Simulation summary

At the HSE06 hybrid DFT level, Cu$_{3}$Zn$_{2}$Al [#65] (lattice fixed to that of Au$_{3}$Zn$_{2}$Al) (remark: without LO-TO splitting) shows a highest optical phonon frequency at Γ of 194 1/cm.